Computed values

Calculations on a neutral O interstitial in magnesium platinum boride Mg2Pt6B (P4/mmm, no. 123) (36-atom cell) with SCAN+rVV10 yield a mean density of states in a window of roughly ±0.4 eV centred on E_F of 0.542 states/eV per atom. With DFT (r2SCAN), we obtain for a neutral vacant Pt site (8-fold site) in Ba-Pt-Al compound BaPt4Al6 (P-6m2, no. 187) (33-atom cell) a mean density of states in a window of roughly ±0.4 eV centred on E_F of 0.347 states/eV per atom. With DFT (r2SCAN), we obtain for a S-on-O substitution in yttrium indium oxide Y3InO (P63/mmc, no. 194) (1 in 6) a mean density of states in a window of roughly ±0.4 eV centred on E_F of 0.801 states/eV per atom. With DFT (r2SCAN), we obtain for a neutral Rh-on-Si antisite defect in yttrium rhodium nickel silicide YRh2NiSi2 (Imma, no. 74) (36-atom cell) a mean density of states in a window of roughly ±0.4 eV centred on E_F of 0.352 states/eV per atom. Calculations on CuInO3 (R3m) with DFT (r2SCAN) yield a mean density of states in a window of roughly ±0.4 eV centred on E_F of 0.356 states/eV per atom. Calculations on the Ag-Cu compound Ag2Cu (P4/mmm, no. 123) with hybrid DFT (HSE06) yield a mean density of states in a window of roughly ±0.4 eV centred on E_F of 0.221 states/eV per atom. With MS1, we obtain for the yttrium palladium phosphide YPd4P2 (P42/mnm, no. 136) a mean density of states in a window of roughly ±0.4 eV centred on E_F of 0.563 states/eV per atom. With DFT (r2SCAN), we obtain for a Cd-on-Al substitution (next to 3 Ag and 9 Al) in Ag-Al compound AgAl (R-3m, no. 166) (1 in 16) a mean density of states in a window of roughly ±0.4 eV centred on E_F of 0.275 states/eV per atom. Calculations on the Ni-Al compound Ni7Al3 (C2/m, no. 12) with TM yield a mean density of states in a window of roughly ±0.4 eV centred on E_F of 0.779 states/eV per atom. With r²SCAN+SOC, we obtain for a Pt-on-Ag substitution in strontium silver copper silicide SrAgCuSi2 (I-4m2, no. 119) (1 in 5) a mean density of states in a window of roughly ±0.4 eV centred on E_F of 0.332 states/eV per atom. With DFT (PBEsol), we obtain for a P-on-S substitution in chromium nickel sulfide CrNi3S4 (P-43m, no. 215) (1 in 16) a mean density of states in a window of roughly ±0.4 eV centred on E_F of 0.741 states/eV per atom, a total magnetic moment per cell of 0.000 Bohr magnetons and a largest on-site spin moment of 0.000 Bohr magnetons. Calculations on a Sb-on-Bi substitution in scandium bismuth selenide Sc4BiSe2 (P21/m, no. 11) (1 in 4) with DFT (r2SCAN) yield a mean density of states in a window of roughly ±0.4 eV centred on E_F of 0.617 states/eV per atom. Calculations on an Al-on-Sn substitution in La-Ir-Sn compound La5Ir2Sn (Fmmm, no. 69) (1 in 4) with vdW-DF-cx yield a mean density of states in a window of roughly ±0.4 eV centred on E_F of 0.976 states/eV per atom. With hybrid DFT (HSE06), we obtain for a neutral Hf vacancy (site 2 of 2) in Hf3TiN4 (P4/mmm) (32-atom cell) a mean density of states in a window of roughly ±0.4 eV centred on E_F of 0.282 states/eV per atom. With rev-vdW-DF2, we obtain for the manganese tin selenide MnSnSe4 (P-1, no. 2) a mean density of states in a window of roughly ±0.4 eV centred on E_F of 0.399 states/eV per atom, an electron spin polarization in an energy window around E_F of -0.82 % and a largest on-site spin moment of 2.969 Bohr magnetons. Calculations on a Li-on-Ni substitution in Ni-In compound Ni2In3 (P-3m1, no. 164) (1 in 12) with DFT (PBEsol) yield a mean density of states in a window of roughly ±0.4 eV centred on E_F of 0.342 states/eV per atom.